PET-OMAD-S+D3(BJ) (machine-learned potential) predicts that 1T-hafnium disulfide in P-3m1, trigonal has a mean lattice thermal conductivity at 300 K of 12.28 W/(m K), a lattice thermal conductivity across the c axis at 300 K of 16.50 W/(m K), a lattice thermal conductivity along the c axis at 300 K of 3.844 W/(m K) and a mean lattice thermal conductivity at 300 K with a single isotope of each element of 12.39 W/(m K).